DFT results

Compound & Space group & Case & Method & Remark & Result \\
\hline
Cd7BeS6Se2 & #156 & - & TASK & - & reciprocal of the direction-averaged inverse hole effective mass 0.559 m₀ \\
C5H6N2O5 & P-1 & at 1 GPa & LDA & - & reciprocal of the direction-averaged inverse hole effective mass 2.029 m₀ \\
magnesium beryllium telluride MgBe3Te4 & #215 & - & r2SCAN & - & reciprocal of the direction-averaged inverse hole effective mass 0.352 m₀; modulus of rigidity (Hill average) 28.73 GPa; Young's modulus (Voigt–Reuss–Hill average) 73.01 GPa; single-crystal elastic constant C11 81.40 GPa; single-crystal elastic constant C12 38.83 GPa \\
orthorhombic AgCNS & - & - & r2SCAN & - & reciprocal of the direction-averaged inverse hole effective mass 0.975 m₀ \\
Mg4ZnSeTe4 & Cm & +1.5% biaxial strain in the (001) plane & LDA & doubtful & reciprocal of the direction-averaged inverse hole effective mass 0.372 m₀ \\
C2H3AgClN & #11 & at 0.5 GPa & rVV10 & - & reciprocal of the direction-averaged inverse hole effective mass 2.019 m₀ \\
Cs-Li-Tl-Bi compound CsLiTlBi & #160 & - & LDA & doubtful: the gap is so narrow that the bands may be inverted & reciprocal of the direction-averaged inverse hole effective mass 0.316 m₀ \\
Ag2Al2S3Te & C2 & - & MS-PBEl & doubtful & reciprocal of the direction-averaged inverse hole effective mass 0.622 m₀ \\